Calculated properties

formula & case & functional & remark & result \\
\hline
antipolar Pbca ZrO$_2$ (011) slab in vacuum (8 cation layers) & hkl in the 10.1 × 5.3 × 5.1 Å cell setting, 3 H$_2$O/74 Å² adsorbed on each face & r²SCAN+rVV10 & not checked against measurements; sensitive to the arrangement of H & ECoN in cation layer 1 (numbered from the side with the higher vacuum level) 5.7; ECoN in cation layer 2 (numbered from the side with the higher vacuum level) 6.9; ECoN in cation layer 3 (numbered from the side with the higher vacuum level) 6.8; ECoN in cation layer 4 (numbered from the side with the higher vacuum level) 6.8; ECoN in cation layer 5 (numbered from the side with the higher vacuum level) 6.8; ECoN in cation layer 6 (numbered from the side with the higher vacuum level) 6.8 \\
free-standing HfO$_2$ slab (parent phase: polar orthorhombic Pca21, orientation: (101), cation layers: 8) & polar c axis, F⁻ adsorption on the positive face and F-for-O substitution on the negative face, 2 of each per 36 Å² surface cell & r²SCAN+rVV10 & not checked against measurements; it may have no barrier to the lower form; only metastable & effective coordination number (ECN) in cation layer 1, counting from the positively polarised face 5.3; effective coordination number (ECN) in cation layer 2, counting from the positively polarised face 6.9; effective coordination number (ECN) in cation layer 3, counting from the positively polarised face 6.7; effective coordination number (ECN) in cation layer 4, counting from the positively polarised face 6.9; effective coordination number (ECN) in cation layer 5, counting from the positively polarised face 6.5; effective coordination number (ECN) in cation layer 6, counting from the positively polarised face 6.4 \\
a free-standing (101) film of 8 cation layers cut from polar orthorhombic (Pca21) Hf0.5Zr0.5O2 & polar axis c, Hf and Zr in alternate planes, with 1 × (O replaced by N on the positive face and O replaced by F on the negative face) per 37 Å² cell & r²SCAN+rVV10 & not checked against measurements & effective coordination number (ECN) in cation layer 1, counting from the positively polarised face 4.6; effective coordination number (ECN) in cation layer 2, counting from the positively polarised face 6.1; effective coordination number (ECN) in cation layer 3, counting from the positively polarised face 6.7; effective coordination number (ECN) in cation layer 4, counting from the positively polarised face 6.7; effective coordination number (ECN) in cation layer 5, counting from the positively polarised face 6.6; effective coordination number (ECN) in cation layer 6, counting from the positively polarised face 6.7 \\